crystal & symmetry & functional & result \\
\hline
brownmillerite-type Sr$_{2}$MnGaO$_{5}$ & - & r2SCAN+U & field gradient Vzz (Sr) -4.08 ×10²¹ V/m²; field gradient's asymmetry (Sr) 0.71; quadrupole coupling size (Sr) 30.1 MHz; highest NQR line (Sr) 4.80 MHz; field gradient Vzz (Mn) -0.74 ×10²¹ V/m²; field gradient's asymmetry (Mn) 0.06 \\
TlAgCaF$_{6}$ & P4$_{2}$nm & r2SCAN & mean Bader charge (Tl) 1.94 e; mean Bader charge (Ag) 0.82 e; mean Bader charge (Ca) 1.70 e; mean Bader charge (F) -0.74 e \\
Ca$_{2}$Fe$_{3}$Sb(PO$_{4}$)$_{6}$ & R3 & HSE06 & theoretical band gap 3.9 eV \\
KMo$_{2}$S$_{4}$ & P2 & r2SCAN & energy above hull 0.0 meV/atom; cohesive energy 4.49 eV/atom; density 3.93 g/cm³ \\
RbCuFe(PO$_{4}$)$_{2}$ & P2$_{1}$/c & r2SCAN+U & Neel temperature 33 K; mean field temperature 71 K; Curie Weiss temperature -92 K; magnon bandwidth 28 meV; fastest magnon speed 4.2 km/s; slowest magnon speed 1.3 km/s \\
KErIn$_{2}$Br$_{6}$ & R3 & r2SCAN+rVV10 shifted to the HSE06 gap & refractive index at 589 nm (across c) 2.06; refractive index at 589 nm (along c) 2.02 \\
orthorhombic manganese phosphide & Pnma & r2SCAN & permittivity at 633 nm (ε1) 7.2; permittivity at 633 nm (ε2) 20 \\
Sc$_{5}$Al$_{2}$Bi & I4/mcm & r2SCAN & magnetic moment 0.0 μB/atom \\
Fe$_{3}$O$_{2}$F$_{4}$ & C2/m & r2SCAN+U & magnetic moment 0.1 μB/atom \\
Zr$_{2}$Ir$_{3}$Ge & R-3m & r2SCAN & nearest neighbours (Ir–Ge) 2.52 Å; nearest neighbours (Zr–Ir) 2.92 Å \\
Rb$_{5}$O$_{2}$F & Cmcm & r2SCAN+rVV10 & formation energy -1.5 eV/atom \\
AgScSe$_{2}$ & P-42$_{1}$m & r2SCAN & formation energy -1.2 eV/atom \\